Calculated properties

Within r2SCAN+rVV10, a single CuInP2S6-type layer of CuInP2S6 (uniform polarization reversal at fixed lattice, starting with the dipole pointing up, s is the path length over all atoms) (remark: not checked against measurements) is found to have an energy relative to the start at s = 0.27 Å of 31.7 meV per 10-atom cell, an energy relative to the start at s = 0.56 Å of 102.3 meV per 10-atom cell, an energy relative to the start at s = 0.88 Å of 177.9 meV per 10-atom cell, an energy relative to the start at s = 1.14 Å of 223.8 meV per 10-atom cell, an energy relative to the start at s = 1.38 Å of 246.0 meV per 10-atom cell and an energy relative to the start at s = 1.79 Å of 230.2 meV per 10-atom cell.